Calculated properties

GaAs (gallium arsenide) [F-43m, #216], F_i at the Ga core of the perfect 60° dislocation, Burgers vector 1/2⟨110⟩, line along ⟨110⟩, glide plane (111), core structure: glide set, with a 5/7 ring and a single period, one defect per 16.0 Å of line
functional: r2SCAN
shortest interatomic distance from F in the bulk crystal (charge state -1): 2.30 angstrom
Löwdin partial charge of F in the bulk for the -1 charge state: -0.52 e